{"compound": "MoRe deposited on a-Al2O3", "method": "r2SCAN", "remark": "a learned potential made the glass", "Φ_m of the separated electrode [eV]": 3.94, "W_sep (unrelaxed) [J/m2]": 2.48}
{"compound": "film of ThTe(110) on K2S(110), coincidence cell 2", "method": "r2SCAN+rVV10 with HSE06 band edges", "remark": "this method failed a lab check: a barrier's change between two metals on one substrate", "electron barrier height [eV]": 0.238, "hole barrier height [eV]": 3.12}